Computed values

According to vdW-DF-C09, the point defect Pt_{Ir} in cubic IrLuBa2O6 (#225) (1 in 4) has a DOS within ~0.4 eV of EF of 0.401 states/eV per atom, a DOS spin polarization near EF of -16.73 %, a net spin magnetic moment per cell of 5.444 μB and a maximum local spin moment of 0.889 μB. According to HSE06, a neutral P-on-N antisite in Ga2AlN2P (Imm2) (30-atom cell) has a mean outward NN displacement Δr around the defect of 0.281 Å and a largest host-atom relaxation distance of 0.345 Å.